Simulation summary

Within r2SCAN meta-GGA, a neutral Pt vacancy (V_Pt) (next to 6 Hf, 2 Pt and 4 Si) in monoclinic HfPtSi (P2_1/m, no. 11) (supercell size: 36 atoms) is found to have a density of states within about 0.4 eV of the Fermi energy of 0.290 states/eV per atom.

A (110) surface slab of TaMn (t ≈ 13 Å, outermost Mn atoms replaced with Co) was studied in DFT (PBEsol), where its average nearest-neighbor distance ⟨d_NN⟩ equals 2.557 Å, its thickness between the outermost atoms equals 10.72 Å and its d_NN between a substituted site and the rest of the film equals 2.472 Å.

A Co dopant on a Cu site (Co_Cu) (next to 8 In and 2 Ni) in orthorhombic NiAgCu2In8 (C222, no. 21) (sublattice concentration 1/6) was studied in HISS, where its density of states within about 0.4 eV of the Fermi energy equals 0.317 states/eV per atom.

Within r2SCAN meta-GGA, a Mn dopant on a vanadium site (Mn_V) in trigonal V2PdAuS4 (P-3m1, no. 164) (sublattice concentration 1/8) is found to have a density of states within about 0.4 eV of the Fermi energy of 0.417 states/eV per atom.

An Au dopant on a Ti site (Au_Ti) in MoSi2-type Ti2Pd (I4/mmm, no. 139) (sublattice concentration 1/18) was studied in r2SCAN+SOC, where its energy of substitution equals 0.37 eV.

A (001) surface slab of VCuAl (t ≈ 8 Å, outermost Cu atoms replaced with Mn) was studied in DFT (PBEsol), where its average nearest-neighbor distance ⟨d_NN⟩ equals 2.561 Å, its thickness between the outermost atoms equals 7.277 Å and its d_NN between a substituted site and the rest of the film equals 2.618 Å.

A Ni dopant on a Ga site (Ni_Ga) in tetragonal InGa2AlSb4 (P-42m, no. 111) (sublattice concentration 1/8) was studied in BEEF-vdW (remark: doubtful: it includes the strain energy of another functional's geometry), where its energy of substitution equals 1.26 eV.

Within DFT (PBEsol), triclinic Ba4Sn2Bi5 (P-1, no. 2) is found to have an a of 5.049 Å, a lattice parameter b of 8.160 Å and a c lattice constant of 9.789 Å.

orthorhombic CoPd3Ni3 (Imm2, no. 44) was studied in EAM (force field) (remark: without LO-TO splitting), where its ω_max(Γ) equals 262 1/cm.

Within r2SCAN+SOC, orthorhombic Ca2AuGa (Amm2, no. 38) is found to have an enthalpy of formation of -0.67 eV atom⁻¹.

monoclinic Bi3AsS3(010) (P2_1/m, no. 11) (6.2 Å thick film) was studied in HSE06 hybrid DFT, where its calculated direct gap E_g,dir equals 0.561 eV.

Within HSE06 hybrid DFT, tetragonal ScCr2Ga4 (I4/mmm, no. 139) is found to have a density of states within about 0.2 eV of the Fermi energy of 0.296 states/eV per atom, a spin polarization ratio near the Fermi energy of -20.40 % and a maximum local spin moment of 3.382 μB.

KAt (Fm-3m) was studied in mBEEF, where its calculated largest energy gap near the Fermi level equals 3.867 eV and its calculated E_gap (HOMO-LUMO) equals 3.867 eV.

monoclinic Ba2CaLa3Ge3Sn3 (C2, no. 5) was studied in SevenNet-0 (machine-learned potential), where its transverse sound velocity v_t of the polycrystalline aggregate equals 1.463 km/s and its Debye characteristic temperature from elastic data equals 154.4 K.

Within MACE-MPA-0 (machine-learned potential), tetragonal YTi2Co3 (P4/mmm, no. 123) is found to have an elastic stiffness coefficient c44 of 34.12 GPa, a Poisson's ratio (Hill) of 0.336, a v_L (polycrystal) of 5.289 km/s, a transverse sound velocity v_t of the polycrystalline aggregate of 2.631 km/s and a Debye characteristic temperature from elastic data of 356.6 K.

Within HSE06 hybrid DFT, a neutral Al interstitial in In2GaAl2As5 (I-4m2) (50-atom cell) is found to have a calculated largest energy gap near the Fermi level of 1.295 eV and a calculated E_gap (HOMO-LUMO) of 0.000 eV.

tetragonal Mn5ZnGa2 (I4/mmm, no. 139) was studied in DFT (PBEsol) (remark: doubtful), where its elastic stiffness coefficient c13 equals 120.1 GPa, its elastic stiffness coefficient c33 equals 203.8 GPa, its elastic stiffness coefficient c44 equals 117.7 GPa, its maximum local spin moment equals 2.736 μB, its Poisson's ratio (Hill) equals 0.265 and its v_L (polycrystal) equals 5.681 km/s.

Within r2SCAN meta-GGA, cubic Mn2ZnGa(110) (Fm-3m, no. 225) (4.1 Å thick film) is found to have a workfunction of 4.24 eV.

Within r2SCAN meta-GGA, orthorhombic AlGaSiO5 (Cmc2_1, no. 36) is found to have a volume of 9.6 Å³/atom.

orthorhombic Pt5NiCu6 (Immm, no. 71) was studied in EAM (force field), where its incompressibility equals 181 GPa.

A Mn dopant on a W site (Mn_W) in scheelite calcium wolframate (with 12.5% manganese) was studied in r2SCAN+rVV10, where its total spin moment m_s of the cell equals 1 μB and its maximum local spin moment equals 0.828 μB.

orthorhombic Sr3AgIn(001) (Cmcm, no. 63) (5.6 Å thick film) was studied in HSE06 hybrid DFT, where its workfunction equals 2.69 eV.

Within SOGGA, monoclinic Ba2Mg6In (C2/m, no. 12) is found to have a density of states within about 0.4 eV of the Fermi energy of 0.647 states/eV per atom.

Within r2SCAN meta-GGA, tetragonal CdIn5Al2Sb8 (P-4, no. 81) (intermediate pair configuration) is found to have a minimum Cd–Cd separation of 6.387 Å.